{"formula": "tetragonal Rb2TeBr4I2", "sg": "I4/m", "xc": "DFT (PBEsol)", "formation energy [eV per atom]": -1.13}
{"formula": "Mo2CoNi2Si4", "sg": "Imm2", "xc": "DFT (PBEsol)", "formation energy [eV per atom]": -0.21}
{"formula": "tetragonal V3Ru2", "sg": "P4/mmm", "xc": "DFT (PBEsol)", "formation energy [eV per atom]": -0.26}
{"formula": "orthorhombic Ca3Sn5", "sg": "Cmcm", "xc": "SCAN+rVV10", "remark": "doubtful: it includes the strain energy of another functional's geometry", "formation energy [eV per atom]": -0.62}
{"formula": "monoclinic Hg2Zn3Se3Te2", "sg": "Cm", "xc": "hybrid DFT (HSE06)", "formation energy [eV per atom]": -0.55}
{"formula": "tetragonal Sr5CaZn4", "sg": "P4/mmm", "xc": "DFT (PBEsol)", "formation energy [eV per atom]": -0.12}
{"formula": "orthorhombic Sc6Ru4Ir", "sg": "Imm2", "xc": "MACE-MPA-0 (machine-learned potential)", "formation energy [eV per atom]": -0.59}
{"formula": "hexagonal Y3PtPd2Sn3", "sg": "P-62m", "xc": "PET-MAD-S 1.6 (machine-learned potential)", "formation energy [eV per atom]": -1.05}
{"formula": "tetragonal BaAu2", "sg": "I41/amd", "xc": "vdW-DF", "remark": "doubtful: it includes the strain energy of another functional's geometry", "formation energy [eV per atom]": -0.82}
{"formula": "monoclinic Hg3Zn3S4Te2", "sg": "Cm", "xc": "PET-OMat-S (machine-learned potential)", "formation energy [eV per atom]": -0.35}
{"formula": "orthorhombic RuAg6Ir2", "sg": "Immm", "xc": "optB88-vdW", "remark": "doubtful: it includes the strain energy of another functional's geometry", "formation energy [eV per atom]": 0.50}
{"formula": "monoclinic In3GaAs2SbP", "sg": "C2", "xc": "DFT (r2SCAN)", "formation energy [eV per atom]": -0.33}
{"formula": "monoclinic Ti2Pt3S5Se5", "sg": "Cm", "xc": "DFT (r2SCAN)", "remark": "doubtful: it includes the strain energy of another functional's geometry", "formation energy [eV per atom]": -0.82}
{"formula": "orthorhombic Ba3Ag3Al2CdGe6", "sg": "F222", "xc": "mBEEF", "remark": "doubtful: it includes the strain energy of another functional's geometry", "formation energy [eV per atom]": -0.40}
{"formula": "triclinic Cs2ThH2S4", "sg": "P-1", "xc": "DFT (r2SCAN)", "formation energy [eV per atom]": -1.41}
{"formula": "monoclinic Sc6Zn2CS", "sg": "C2/m", "xc": "DFT (r2SCAN)", "formation energy [eV per atom]": -0.77}
{"formula": "monoclinic In5AlAs2P2Sb2", "sg": "Pm", "xc": "DFT (r2SCAN)", "formation energy [eV per atom]": -0.32}
{"formula": "YMn2B2", "sg": "I4/mmm", "xc": "hybrid DFT (HSE06)", "remark": "doubtful: it includes the strain energy of another functional's geometry", "formation energy [eV per atom]": 0.07}
{"formula": "monoclinic Mo2PtPd6", "sg": "C2/m", "xc": "DFT (r2SCAN)", "formation energy [eV per atom]": -0.11}
{"formula": "Sr4Li4CuAg3O8", "sg": "Pm", "xc": "DFT (r2SCAN)", "formation energy [eV per atom]": -1.79}
{"formula": "cubic Ti2CoCu", "sg": "Fm-3m", "xc": "DFT (LDA)", "remark": "doubtful: it includes the strain energy of another functional's geometry", "formation energy [eV per atom]": -0.22}
{"formula": "CdGa2SiAs4", "sg": "I-42m", "xc": "PET-OMat-S (machine-learned potential)", "formation energy [eV per atom]": -0.21}
{"formula": "tetragonal V5WRu4", "sg": "P4/mmm", "xc": "DFT (LDA)", "remark": "doubtful: it includes the strain energy of another functional's geometry", "formation energy [eV per atom]": -0.21}
{"formula": "rhombohedral Ga2PAs", "sg": "R-3m", "xc": "DFT (r2SCAN)", "formation energy [eV per atom]": -0.32}
{"formula": "bixbyite indium(III) oxide", "sg": "Ia-3", "measured": "formation enthalpy = -222.47 kcal/mol (298 K)", "xc": "r²SCAN+D3(BJ)-ATM", "remark": "doubtful: it includes the strain energy of another functional's geometry", "formation energy [eV per atom]": -1.88}
{"formula": "orthorhombic BeMgGe2N4", "sg": "Ama2", "xc": "DFT (r2SCAN)", "remark": "doubtful: two programs disagree under PBEsol", "formation energy [eV per atom]": -0.65}
{"formula": "Lu5ScIrO12", "sg": "P1", "xc": "r²SCAN+D3(BJ)", "formation energy [eV per atom]": -3.27}
{"formula": "tetragonal Pt4Cu2InGa", "sg": "I4/mmm", "xc": "hybrid DFT (HSE06)", "formation energy [eV per atom]": -0.56}
{"formula": "monoclinic Ni2CoRu3Si4", "sg": "P2/m", "xc": "MACE-MPA-0 (machine-learned potential)", "formation energy [eV per atom]": -0.34}
{"formula": "hexagonal Mn2ZnC", "sg": "P63/mmc", "xc": "MS-PBEl", "remark": "doubtful: it includes the strain energy of another functional's geometry", "formation energy [eV per atom]": -0.04}
{"formula": "monoclinic ScTi3Co4Ni4", "sg": "Cm", "xc": "DFT (PBEsol)", "formation energy [eV per atom]": -0.37}
{"formula": "RuCu", "sg": "P-6m2", "xc": "BLYP", "remark": "doubtful: it includes the strain energy of another functional's geometry", "formation energy [eV per atom]": 0.34}